Computed values

formula; space group; system; method; remark; distance from the Ba atom to its nearest neighbour, O (charge -2) [Å]; displacement of the Ba atom from the lattice site (charge -2) [Å]
ordered Hf0.5Zr0.5O2; Cmmm; point defect Ba_Hf; r2SCAN; this charge state isn't settled; 2.40; 0.36